{"formula": "TiHf2NbC4", "sg": "C2/m", "xc": "PET-MAD-S 1.6 (machine-learned potential)", "mean atomic volume [A^3/atom]": 12}